## bare cubic TaN(100), distorted, reaction SiMe2(NMe2)2 → SiMe2(NMe2)* + NMe2* (SiMe2(NMe2)2 = bis(dimethylamino)dimethylsilane), 1.54 nm² cell
r2SCAN+rVV10 results
remark: a structure isn't fully relaxed; the ideal slab's distortion is peculiar to this cell
Bader net atomic charge of the reacting Ta at the saddle point: 1.96 e
Bader net atomic charge of the reacting Si at the saddle point: 2.98 e
Bader net atomic charge of the reacting N at the saddle point: -1.19 e